With rev-vdW-DF2, we obtain for the (10-10) surface of Hf6AlAs2 (space group P-62m) (18.8 Å film) (remark: doubtful: it includes the strain energy of another functional's geometry) a surface energy of 1.95 J/m2. With PBEsol, we obtain for CsInBiH (11-20) (space group P3m1, trigonal) (9.5 Å slab) a surface energy of 0.35 J/m2. With EAM (force field), we obtain for TiAuAl (110) (space group I4mm, tetragonal) (10.4 Å slab) a surface energy of 1.07 J/m2. Calculations on a (101) slab of Cu2O (dicopper oxide) (space group P4_32_12, tetragonal) (3.5 Å slab) with r²SCAN+D3(BJ)-ATM (remark: doubtful: the cells may differ in a second way, such as a distortion that only some of them made, so their differences needn't come from the stated change) yield a surface energy of 0.71 J/m2. With r2SCAN, we obtain for TiRuIrAl (110) (space group F-43m, cubic) (10.7 Å slab) a surface energy of 2.84 J/m2. With PET-OMAD-S (machine-learned potential), we obtain for WPd5Cu4 (101) (space group P4/mmm, tetragonal) (11.0 Å slab) a surface energy of 1.99 J/m2. With PBEsol, we obtain for Zr2AuAg (110) (space group P4/mmm, tetragonal) (6.5 Å slab) a surface energy of 1.54 J/m2. Calculations on Ni5Sn (100) (space group Cmmm, orthorhombic) (7.3 Å slab) with r2SCAN (remark: doubtful: it includes the strain energy of another functional's geometry) yield a surface energy of 1.99 J/m2. With PET-OMAD-S (machine-learned potential), we obtain for the (100) surface of Ga8Al3 (space group C2/m) (12.8 Å film) a surface energy of 0.60 J/m2. Calculations on BaPtIn3 (100) (space group P4/nmm, tetragonal) (4.8 Å slab) with HSE12s (remark: doubtful: it includes the strain energy of another functional's geometry) yield a surface energy of 0.67 J/m2. Calculations on the (010) surface of TaNbNi2Al4 (space group Cm) (3.8 Å film) with PBEsol yield a surface energy of 1.75 J/m2. Calculations on Pt2In3 (0001) (space group P-3m1, trigonal) (11.1 Å slab) with PBEsol yield a surface energy of 1.02 J/m2. With HISS, we obtain for VIr5 (100) (space group Cmmm, orthorhombic) (7.6 Å slab) (remark: doubtful: it includes the strain energy of another functional's geometry) a surface energy of 3.82 J/m2. With HSE06, we obtain for the (010) surface of Ti2VSi3 (space group Amm2) (9.3 Å film) (remark: doubtful: it includes the strain energy of another functional's geometry) a surface energy of 2.27 J/m2. With PBEsol, we obtain for the (110) surface of Fe3GaAl2 (space group P4/mmm) (8.1 Å film) a surface energy of 2.02 J/m2. With r2SCAN, we obtain for RhPdAs (100) (space group P4/nmm, tetragonal) (9.6 Å slab) a surface energy of 1.38 J/m2.